r2SCAN meta-GGA run on GeO4Zr (I-4m2, #119) finished: theoretical density = 5.085 g/cc, mean NN distance = 1.923 angstrom, lattice parameter a = 3.822 angstrom, cell length c = 10.19 angstrom, ⟨dNN⟩ (Ge site, 6-fold coordination) = 1.922 angstrom
r2SCAN meta-GGA run on CaMgSeS (Amm2), -1.2% uniaxial strain along [010] (remark: without LO-TO splitting) finished: highest optical phonon frequency at Γ = 357 cm-1
r²SCAN+D3(BJ)-ATM run on C3In4 (R-3m, #166) finished: DOS near EF (about ±0.2 eV) = 0.024 states/eV per atom
GW (G0W0@HSE06) run on GaNbO4 (I-4), -1% uniaxial strain along [110] finished: calculated minimum direct energy gap = 7.558 eV
PET-OMat-S (machine-learned potential) run on Mg3PdSi2Y3 (P-62m, #189) finished: bulk modulus = 73 GPa
DFT (PBEsol) run on CaSe8Sr3 (P2, #3) finished: formation enthalpy = -1.33 eV/atom
r²SCAN+D3(BJ)-ATM+SOC run on VSn2S3Se3 (R3), +2.4% biaxial strain in the (0001) plane finished: volume per atom = 23.9 Å^3/atom
DFT (PBEsol) run on Ti2Ni2Cu2InAl (P-4m2) finished: volume per atom = 13.5 Å^3/atom
r2SCAN meta-GGA run on Cu2O2Sr (I41/amd, #141), -0.8% [110] uniaxial strain finished: ε(0) = 13.4
WC run on Co2MoTa (Cmmm, #65) finished: DOS near EF (about ±0.2 eV) = 0.956 states/eV per atom, avg. Fermi velocity vF = 3.965 10⁵ m/s
PET-OMat-S+D3(BJ) (machine-learned potential) run on Cd2S2Te3Zn3 (R3m, #160), +1.6% (0001) biaxial strain finished: lowest optical phonon frequency at Γ (imaginary shown as negative) = 25.40 cm-1
r2SCAN meta-GGA run on Li2MgBrCl3 (Amm2) finished: average distance from Cl to its 4 nearest neighbors = 2.568 angstrom
DFT-LDA run on B4TiZr (P6/mmm, #191) finished: DOS near EF (about ±0.2 eV) = 0.130 states/eV per atom
DFT (PBEsol) run on As2BiH3Sr3Zn3 (R3, #146), pressure: 10 GPa finished: lowest optical phonon frequency at Γ (imaginary shown as negative) = 79.38 cm-1
rVV10 run on Br3H3Hf3STe2 (Cm, #8) finished: volume per atom = 20.6 Å^3/atom
r²SCAN+SOC run on MgTl2Cl4 (C2/m) finished: electron effective mass m* = 0.83 m_0